When a sheet of Ga3TeSeS in Cm (1-layer-thick film) is calculated with r²SCAN+D3(BJ), the energy of cleavage is 0.3 J m⁻². We ran HSE06+D3 on a sheet of 12H-CdI2 in P-3m1 (1 layer) and found that its energy of cleavage is 0.1 J m⁻². When a sheet of Si2Se in Cmcm (1-layer-thick film) is calculated with LDA, the energy of cleavage is 0.2 J m⁻². When a sheet of ordered Zr0.25Ti0.75Se2 in R-3m (1-layer-thick film) is calculated with rVV10, the energy of cleavage is 0.4 J m⁻².